First-principles data

compound  symmetry  system  theory  remark  result
PdV$_7$  No. 139  Au-on-Pd substitution (Au$_\text{Pd}$), 1 in 4  r2SCAN+rVV10  -  density of states within about 0.4 eV of the Fermi energy 0.985 states/eV per atom
Mn2Al5  R-3m  V substituting for Mn, 1 in 8  BLYP  -  density of states within about 0.4 eV of the Fermi energy 0.558 states/eV per atom; spin polarization near E$_F$ -8.47 %; maximum site-projected spin moment 0.395 μ_B
Nb$_2$PdSe$_6$  No. 12  As-on-Se substitution (As$_\text{Se}$) (site 2 of 3), 1 in 30  rev-vdW-DF2  -  density of states within about 0.4 eV of the Fermi energy 0.272 states/eV per atom
Ti3Pd  Pm-3n  Au substituting for Pd, 1 in 8  HSE06  -  density of states within about 0.4 eV of the Fermi energy 0.846 states/eV per atom
Sn$_7$Co$_2$La$_3$  No. 10  neutral Sn-on-Co antisite (Sn$_\text{Co}$), 24-atom cell  r2SCAN  -  density of states within about 0.4 eV of the Fermi energy 0.465 states/eV per atom
ordered LaPd$_2$As$_{1.5}$P$_{0.5}$  No. 115  -  rev-vdW-DF2  -  density of states within about 0.4 eV of the Fermi energy 0.353 states/eV per atom
Al$_4$CuPd$_3$La$_2$  No. 115  Ni-on-Cu substitution (Ni$_\text{Cu}$), 1 in 4  vdW-DF-C09  -  density of states within about 0.4 eV of the Fermi energy 0.727 states/eV per atom
BiSbAs$_2$  No. 160  Ge-on-Sb substitution (Ge$_\text{Sb}$), 1 in 7  HSE06+D3(BJ)  -  density of states within about 0.4 eV of the Fermi energy 0.150 states/eV per atom
Ge$_2$Te$_3$  No. 162  -  rev-vdW-DF2  -  density of states within about 0.4 eV of the Fermi energy 0.458 states/eV per atom
TiWHf$_2$O$_8$  No. 44  -  r2SCAN  doubtful  density of states within about 0.4 eV of the Fermi energy 0.223 states/eV per atom; spin polarization near E$_F$ 94.22 %
Pd5Cu3  Cmmm  Li substituting for Cu (next to 2 Cu and 10 Pd), 1 in 12  r2SCAN  -  density of states within about 0.4 eV of the Fermi energy 0.813 states/eV per atom
Ru2PdNi3GeSi2  Amm2  -  r2SCAN  -  density of states within about 0.4 eV of the Fermi energy 0.557 states/eV per atom; alloy formation enthalpy from the P-62m parent compounds Pd$_3$Ni$_3$GeSi$_2$ and Ru$_3$Ni$_3$GeSi$_2$ 23.63 meV atom⁻¹
Ni$_2$Ti$_{13}$  No. 2  Mo-on-Ti substitution (Mo$_\text{Ti}$) (next to 3 Ni and 11 Ti), 7.69% Mo  HISS  -  density of states within about 0.4 eV of the Fermi energy 0.555 states/eV per atom
Au$_3$CuAg$_2$I$_8$  No. 5  -  r2SCAN  -  density of states within about 0.4 eV of the Fermi energy 0.691 states/eV per atom; alloy formation enthalpy from the I-4 parent compounds AgCu$_2$I$_4$ and AgAu$_2$I$_4$ -0.283 meV atom⁻¹
RhY$_2$Mg  No. 123  Ca-on-Mg substitution (Ca$_\text{Mg}$), 1 in 8  HSEsol  -  density of states within about 0.4 eV of the Fermi energy 0.585 states/eV per atom
AgLaCaSi$_3$  No. 69  As-on-Si substitution (As$_\text{Si}$) (site 1 of 2), 1 in 12  HSE06  -  density of states within about 0.4 eV of the Fermi energy 0.313 states/eV per atom
AlNb$_2$C MAX phase  -  Mg-on-Al substitution (Mg$_\text{Al}$), 12.5% Mg  BEEF-vdW  -  density of states within about 0.4 eV of the Fermi energy 0.390 states/eV per atom
ordered Hf$_{0.5}$Zr$_{1.5}$CN  No. 25  Nb-on-Zr substitution (Nb$_\text{Zr}$) (site 3 of 3), 1 in 12  r2SCAN+SOC  -  density of states within about 0.4 eV of the Fermi energy 0.251 states/eV per atom
Ag$_2$AuCa$_4$  No. 166  neutral vacant Ag site (Va$_\text{Ag}$), 28-atom cell  PBEsol  -  density of states within about 0.4 eV of the Fermi energy 0.691 states/eV per atom
HfNiCuIn  P-3m1  -  HSEsol  -  density of states within about 0.4 eV of the Fermi energy 0.396 states/eV per atom
ZnSnBi2  I-42d  Pb substituting for Sn, 1 in 8  N12  -  density of states within about 0.4 eV of the Fermi energy 0.177 states/eV per atom
NiTiZrHf  No. 139  -  LAK  -  density of states within about 0.4 eV of the Fermi energy 1.067 states/eV per atom
Hf$_2$Si  No. 140  Au-on-Si substitution (Au$_\text{Si}$), 1 in 8  r2SCAN+D3(BJ)-ATM  -  density of states within about 0.4 eV of the Fermi energy 0.564 states/eV per atom
CoFe$_6$Mn  No. 139  -  r2SCAN  -  density of states within about 0.4 eV of the Fermi energy 0.703 states/eV per atom; spin polarization near E$_F$ -58.64 %; maximum site-projected spin moment 3.322 μ_B